Simulation summary

According to PW91, a neutral Nb-on-Hf antisite in HfZrNbN3 [Imm2] (30-atom cell, from the pure elements) (remark: doubtful: it includes the strain energy of another functional's geometry) has an E_form of 1.5 eV.